the cobalt nickel zinc germanide CoNiZnGe in I-4m2, No. 119 was studied in PBEsol, where its bulk modulus equals 191 GPa.